Computed values

melt-quenched amorphous As24Ge40Se36 / r2SCAN with HSE06's shift (remark: a learned potential made the glass; this method failed a lab check: Tauc gap, between like materials) / calculated Tauc bandgap E_g: 0.883 eV